Calculated properties

InGaS3 [Cc]; DFT (LDA); effective mass of electrons: 0.21 mₑ
Mg3ZnSe3Te [P1]; DFT (LDA); effective mass of electrons: 0.17 mₑ
MgZnSiGeO6 [R3]; DFT (PBE); effective mass of electrons: 0.33 mₑ
SnAl2GeO6 [R3]; DFT (PBE); effective mass of electrons: 0.72 mₑ
HfTiZr2O8 [P1]; DFT (LDA) (remark: doubtful); effective mass of electrons: 2.88 mₑ
ZnCdAl4Se8 [C2]; PBEsol+D3; effective mass of electrons: 0.20 mₑ
palladium thiophosphate [P-3m1]; DFT (LDA); effective mass of electrons: 0.98 mₑ
In3Ga3As2P4 [Cm]; DFT (PBEsol); effective mass of electrons: 0.04 mₑ